[PET-MAD-S 1.6 (machine-learned potential)] HfZrH4 (010) in No. 12, 5.3 Å thick layer: specific surface energy = 1.85 J/m2
[r²SCAN] Ga2AlPAs2 in No. 156 (remark: doubtful: it includes the strain energy of another functional's geometry): formation energy per atom = -0.53 eV/atom
[PBE+D3] InAlN2 (010) in No. 33, 16.6 Å thick layer (remark: doubtful: it includes the strain energy of another functional's geometry): specific surface energy = 2.01 J/m2
[PBE+D3(BJ)] Hg2PBr in No. 160, sheet, thickness of 2 layers: near-Fermi-level density of states (DOS, window half-width ≈ 0.2 eV) = 0.134 states/eV per atom
[HSE] CuCl, (110) film, approx. thickness 9 Å, I instead of the outermost Cl: ionization potential = 5.43 eV
[GGA-PBEsol] high-temperature clinoenstatite (MgSiO3): shortest interatomic distance d_min = 1.602 angstrom
[r²SCAN] Ti3AlC in No. 166: near-Fermi-level density of states (DOS, window half-width ≈ 0.4 eV) = 0.624 states/eV per atom
[HSE06@PBE] monoclinic LiYO2 (010), 9.1 Å thick layer: theoretical lowest direct bandgap = 4.416 eV
[LDA] PtNiSi2 (100) in No. 31, 3.5 Å thick layer (remark: doubtful): near-Fermi-level density of states (DOS, window half-width ≈ 0.2 eV) = 0.751 states/eV per atom
[r²SCAN] InGaAlAs3 in P63mc, (10-10) surface, 7.1 Å film: specific surface energy = 0.57 J/m2
[r²SCAN] TiRuO4 in Cmmm, (010) surface, 9.9 Å film: vacuum work function = 5.90 eV
[LDA] GeSi5N8 in No. 82, neutral interstitial Li atom, 28-atom simulation cell, with respect to the elemental phases (remark: doubtful: it includes the strain energy of another functional's geometry): defect formation enthalpy ΔHf = 3.44 eV